Calculated properties

Task: estimate the PET-MAD-S 1.6 (machine-learned potential) result for NbW5Mo [Fmm2] ((001) plane strained biaxially by +1.5%).
Answer: volume per atom 16.5 Å3/atom

Task: estimate the DFT-PBEsol result for Zn4Cu3 [I4/mmm] (+3% [110] uniaxial strain).
Answer: volume per atom 12.7 Å3/atom

Task: estimate the DFT-PBEsol result for W3GaC2 [P63/mmc] ((0001) plane strained biaxially by -2.4%).
Answer: volume per atom 11.9 Å3/atom

Task: estimate the MACE-MPA-0 (machine-learned potential) result for Ga6IrTeSe [P-62m].
Answer: volume per atom 20.0 Å3/atom

Task: estimate the DFT (r2SCAN) result for ReMn2Ga [Fm-3m].
Answer: volume per atom 12.2 Å3/atom

Task: estimate the B1WC result for PtPbH6 [R-3m].
Answer: volume per atom 9.7 Å3/atom

Task: estimate the PET-MAD-S 1.6 (machine-learned potential) result for Cs2RbInF6 [Fm-3m].
Answer: volume per atom 21.1 Å3/atom

Q: What does MACE-MPA-0 (machine-learned potential) give for Sr2MnNbO6 [Fm-3m] (relaxed from Fm-3m)?
A: The volume per atom is 13.1 Å3/atom.

Task: estimate the PET-OMAD-S (machine-learned potential) result for HfWMn4 [F-43m] (+3% uniaxial strain along [111]).
Answer: volume per atom 12.8 Å3/atom

Task: estimate the PET-MAD-S 1.6 (machine-learned potential) result for Ir3Si [I4/mcm] (-1% biaxial strain in the (110) plane).
Answer: volume per atom 13.5 Å3/atom

Q: What does DFT-PBEsol give for PbHgSi2P4 [I-4]?
A: The volume per atom is 21.6 Å3/atom.

Q: What does r2SCAN+D3(BJ) give for Ca2CdO3 [Immm]?
A: The volume per atom is 13.3 Å3/atom.